r2SCAN with spin–orbit coupling run on trigonal RbLiZrF₆ (P3̄1c) finished: valence spin splitting = 0.00 meV, valence spin splitting coefficient α = 0.00 eV Å, conduction spin splitting = 0.00 meV, conduction spin splitting coefficient α = 0.00 eV Å